Compound	Space group	Functional	Remark	Energy of mixing from Sn2CdS3 and Sn2CdTe3 in the I4/mmm structure [meV/atom]
Sn2CdTeS2	#63	optB86b-vdW	doubtful: it includes the strain energy of another functional's geometry	63.82